When zinc diffusion along the Σ5 (210)[001] symmetric tilt grain boundary in fcc copper is calculated with r2SCAN (remark: this method missed its lab check; may depend on the cell's width), the activation energy including any defect formation (along [001]) is 0.85 eV, the activation energy in the easiest direction minus the bulk's is -1.05 eV and the activation energy in the easiest direction minus the bulk's, plus the segregation energy is -1.22 eV.